Simulation summary

r²SCAN+rVV10 gives Y3AlO6 [Cmc21] a formation energy per atom of -3.80 eV per atom.
r²SCAN+rVV10 predicts that ordered Cd0.125Zn0.875Se [#216] has a formation energy per atom of -0.80 eV per atom.
r²SCAN gives Ac1 Sr1 Tl2 [#225] a formation energy per atom of -0.50 eV per atom.
r²SCAN gives Ba4 Pd3 [#12] a formation energy per atom of -0.51 eV per atom.
r²SCAN+rVV10 predicts that Ag1 Cu1 Ge1 Te4 Zn1 [#82] has a formation energy per atom of -0.17 eV per atom.
r²SCAN predicts that Dy2 Ge3 Pd2 [#63] has a formation energy per atom of -0.92 eV per atom.
r²SCAN+rVV10 predicts that C2 I1 Pr2 [#15] has a formation energy per atom of -0.84 eV per atom.
r²SCAN+rVV10 predicts that F2 N1 P1 [#36] has a formation energy per atom of -1.97 eV per atom.